Task: estimate the PBE result for AgCrTe₂ in R3m, No. 160 (under biaxial strain of +3% in the (0001) plane).
Answer: volume 27.4 Å³/atom

Q: What does PET-OMat-S (machine-learned potential) give for In₂AlSb₂As in P3m1, No. 156?
A: The elastic constant C44 is 19.37 GPa.